Formula & Symmetry & System & Theory & Remark & Result \\
\hline
CoNiGeSi & - & (001)-cut slab, about 9 Å thick (on the ordered crystal's own axes) & GGA-PBEsol & - & lattice constant a 4.498 Å; lattice constant b 4.513 Å; mean distance to the nearest neighbour 2.310 Å; height between the outermost atoms 7.929 Å \\
CdP$_2$SnS$_6$ & R-3, #148 & 2D form, 1 layer & HSE06@PBE & - & calculated band gap 2.6 eV \\
Sc$_2$InN$_3$ & I4/mmm, #139 & (110) surface plane, 4.6 Å film & GGA-PBE & - & calculated smallest direct gap 0.920 eV \\
Li$_2$ZrRh$_4$Bi & R-3m, #166 & Ag$_\text{Rh}$ (14-fold site), 25% Ag & GGA-PBEsol & - & density of states within about 0.4 eV of the Fermi level 0.418 states/eV per atom \\
Al$_5$InGa$_2$Se$_8$ & - & 2D form & GGA-PBE & - & calculated band gap 2.1 eV \\
CaPdAuSi$_2$ & F222, #22 & - & GGA-PBE & doubtful: it includes the strain energy of another functional's geometry & energy of mixing from CaPd2Si2 and CaAu2Si2 in the I4/mmm structure 3.461 meV/atom \\
Mn & Fm-3m, #225 & - & GGA-PBE & - & density of states within about 0.2 eV of the Fermi level 1.442 states/eV per atom; mean Fermi velocity 4.208 10⁵ m/s \\
B$_4$AlSb$_5$ & Imm2, #44 & - & HSE06@PBE & - & calculated band gap 0.7 eV \\
BiSb3Te6 & Pm & sheet, 1 layer & RPBE+D3 & - & ionization potential 5.0 eV \\
BN & Fmm2, #42 & O$_\text{N}$, under +0.75% of biaxial strain in the (010) plane, 1 in 12 & rev-vdW-DF2 & - & lattice constant a 2.531 Å; lattice constant b 6.222 Å; lattice constant c 4.377 Å; mean distance from the doped site to its 3 nearest neighbours 1.506 Å; change in volume per atom -5.151 % \\
WMoSi4 & C2/m & (110) surface, 5.9 Å film & AM05 & doubtful: it includes the strain energy of another functional's geometry & surface energy 2.7 J/m² \\
Hf2TiNbO8 & I-4m2 & - & GGA-PBE & - & largest spin moment on one atom 0.432 μB \\